Simulation summary

Cd<sub>2</sub>Ta (Cmmm) was studied in PBEsol, where its density of states within about 0.2 eV of the Fermi level equals 0.404 states/eV per atom.
Within revPBE, tungsten mononitride (P6<sub>3</sub>/mmc) is found to have a density of states within about 0.2 eV of the Fermi level of 0.382 states/eV per atom and a mean Fermi velocity of 8.351 10⁵ m/s.